First-principles data

## InAlP$_{2}$ (#115)
revPBE results
remark: doubtful: it includes the strain energy of another functional's geometry
energy of mixing from InP and AlP in the F-43m structure: 16.89 meV/atom

## SnGe$_{15}$ (#156), neutral vacant germanium site ($\mathrm{Va_{Ge}}$) (site 6 of 15), supercell size: 48 atoms, chemical potential limit: Sn-rich
r2SCAN meta-GGA results
defect formation energy: 2.84 eV

## Ti$_{3}$CN$_{2}$ (#71)
DFT (PBE) results
volume: 9.8 Å³ per atom

## Mg$_{4}$Ca$_{2}$As$_{3}$N (#8)
DFT (PBE) results
remark: doubtful
mean electronic relative permittivity: 9.163
long-wavelength refractive index (mean over directions): 3.027

## 4H-SnSe2 (P63mc), sheet, 2 layers
HSE06@PBE results
ionization potential: 6.33 eV

## NiFeB$_{2}$ (010) (#31), 5.1 Å slab
DFT-LDA results
density of states within about 0.2 eV of the Fermi level: 0.851 states/eV per atom

## GeSi$_{3}$O$_{8}$ (#65), neutral lithium at an interstitial site ($\mathrm{Li_{i}}$), calculated in a cell of 24 atoms
DFT (PBEsol) results
largest shift of a host atom: 0.186 Å

## MgCo$_{2}$S$_{4}$ (magnesium cobalt sulfide) (#227), phosphorus on the sulfur site ($\mathrm{P_{S}}$), substitution level 1/16
MACE-MPA-0 (machine-learned potential) results
substitution energy: 0.58 eV

## SnGeSiN$_{4}$ (#11)
PET-OMat-S (machine-learned potential) results
energy of formation: -0.28 eV per atom

## ZrHfCN (#160), neutral antisite carbon on the nitrogen sublattice ($\mathrm{C_{N}}$), calculated in a cell of 28 atoms
DFT (PBE) results
mean outward shift of the defect site's first shell of neighbours: -0.011 Å
largest shift of a host atom: 0.014 Å

## Ba3HfTi2O9 (Pmm2), K substituting for Ba (site 1 of 2), 1 in 6
DFT (PBE) results
lattice constant a: 4.070 Å
lattice constant b: 12.12 Å
lattice constant c: 4.222 Å
mean distance from the doped site to its 12 nearest neighbours: 2.949 Å
change in volume per atom: 0.003 %

## BiSbTe3 (R3m), sheet, 2 layers
PBE+D3(BJ) results
remark: doubtful
electron affinity: 4.38 eV

## Mg4Si3GeN8 (P1)
DFT (PBEsol) results
remark: doubtful: it includes the strain energy of another functional's geometry
energy of mixing from MgGeN2 and MgSiN2 in the Pna21 structure: 3.532 meV/atom

## Bi$_{2}$Te$_{3}$ (bismuth(III) telluride) (#166), two-dimensional (2D) nanosheet, 1L nanosheet
PBE+D3(BJ) results
cleavage energy: 0.46 J/m²

## GaScN$_{2}$ (#156)
r²SCAN+D3(BJ) results
mean electron mass: 0.23 electron masses

## Al$_{5}$LiO$_{8}$ (#53), neutral vacant aluminum site ($\mathrm{Va_{Al}}$) (site 3 of 3), 28-atom host supercell, chemical potentials taken from the elemental phases
DFT (PBEsol) results
defect formation energy: 12.37 eV